Task: estimate the r²SCAN+D3(BJ) result for MgZn₂Se₃ in Cmc2₁, orthorhombic (using the MgZn₂S₃ cell parameters).
Answer: computed direct band gap 3.147 eV

Q: What does SevenNet-l3i5 (machine-learned potential) give for Sc₃Hf₂AlRh₆ in Immm, orthorhombic (remark: doubtful: it relaxed to a cell whose proportions differ from the given one's by over 8%)?
A: The volume per atom is 17 Å³ per atom.

Task: estimate the mBJ result for Mn₂CoAl in F4̄3m, cubic ([001] axis strained uniaxially by -1%).
Answer: computed electronic band gap 0.0 eV

Q: What does GAM give for RbAgS in P63/mmc (remark: without LO-TO splitting)?
A: The top zone-centre optical mode is 150 cm-1.